First-principles data

Calculations on a W interstitial (W<sub>i</sub>) in zinc-blende GaAs (charge +2, spin 1, about C3v symmetry, nucleus: As with 4 Ga at 2.38 to 2.47 Å, 5.07 Å from the atom with the most spin, mean of 3 alike) with DFT-HSE06 yield a quadrupole coupling constant e²qQ/h of ⁷⁵As of 60.4 MHz, an EFG asymmetry parameter η of 0.07, a Voronoi atomic spin population ρ of 0.017 electrons, a s-orbital spin population in the atom's PAW sphere of 0.002 electrons and an integrated p spin density inside the atomic PAW sphere of 0.010 electrons.